Computed values

| formula | space group | case | theory | remark | result |
|---|---|---|---|---|---|
| monoclinic Al3 Ga1 N2 P2 | Pm, #6 | uniaxial [001] strain of +1.5% | GGA-PBEsol | - | strain-induced change in total energy 1.644 meV/atom; applied uniaxial stress (σ > 0 for tension) 2.471 GPa |
| α-AgGaO2 | R-3m | -1.5% uniaxial strain along [1-100] | PET-OMAD-S+D3(BJ) (machine-learned potential) | - | strain-induced change in total energy 1.786 meV/atom; applied uniaxial stress (σ > 0 for tension) -3.238 GPa |
| MgZn4SSe4 | I-4m2 | -2% uniaxial strain along [001] | GGA-PBEsol | - | softest optical mode frequency at q = 0 (negative if unstable) 46.80 cm^-1 |
| rhombohedral Sr1 Zn3 | R-3m, #166 | - | r2SCAN+D4 | - | DOS near EF (about ±0.2 eV) 0.446 states/eV per atom; Fermi velocity averaged over the Fermi surface 7.099 10⁵ m/s |
| InAl3P2SbAs | Amm2 | at 4.5 GPa | SG4 | without LO-TO splitting | maximum zone-center phonon frequency (no LO-TO splitting) 433 cm^-1 |
| tetragonal Al5 Ti2 Zr1 | I4/mmm, #139 | - | DFT-LDA | - | formation energy per atom -0.50 eV per atom |
| monoclinic Sc1 Si2 | P21/m, #11 | - | HSE | - | DOS near EF (about ±0.4 eV) 0.319 states/eV per atom |
| tetragonal B1 Co1 Mg1 | P4/nmm, #129 | - | PBEsol+DMFT | - | largest long-lived d-shell local moment in the paramagnetic state 0.057 μB; highest instantaneous on-site magnetic moment of the d electrons 1.362 μB; ratio of the quasiparticle effective mass to the band mass 1.150 |